Calculated properties

MnCrNbO6 (P312) (gap: HSE06, wavelength: 193, thickness: 500) was studied in an independent-particle absorption spectrum (r²SCAN, shifted to HSE06's gap), where its calculated height of the onset of absorption above the band gap equals 0.11 eV, its refractive index at 193 nm equals 2.28 and its birefringence at 193 nm equals 0.113.
magnesium fluorosilicate (P312) was studied in DFT-r2SCAN, where its density equals 3.37 g/cm³, its energy above competing phases equals 32 meV/atom and its cohesive energy equals 5.04 eV/atom.